DFT results

* a-InGaZnO4 (low density, 4.75 g/cc), O atom (bonded to 2 In and 2 Zn; 3.92 Å from the defect) at interstitial H (charge -1; as a hydroxyl; nearest metals Zn at 2.5 Å, In at 2.9 Å, Ga at 3.3 Å, Ga at 3.4 Å and Zn at 3.6 Å): LAK on r2SCAN geometries (remark: such values missed their lab check; a learned potential made the glass; it may ionize in a larger cell; metals trap two of the electrons, and in HSE06 such forms are almost never as stable as charge +1) nuclear quadrupole coupling constant C_Q of ¹⁷O -2.53 MHz